{"compound": "VTeSe", "system": "nanosheet, 2L, θ = 180°, Se-over-hollow registry", "method": "DFT (LDA)", "largest spin moment on one atom [μB]": 0.611}
{"compound": "VGeO4", "space_group": "Cmmm, orthorhombic", "system": "(1+1) SL", "method": "DFT-PBE", "largest spin moment on one atom [μB]": 0.850}
{"compound": "Al2Fe4WV", "space_group": "P4/mmm, tetragonal", "system": "(1+1) SL", "method": "DFT-r2SCAN", "largest spin moment on one atom [μB]": 0.374}
{"compound": "NiBr2", "system": "nanosheet, bilayer, one layer rotated by 180°, Br directly above Br", "method": "PBE+D3(BJ)", "largest spin moment on one atom [μB]": 1.369, "binding energy of the two layers [J/m²]": 0.176}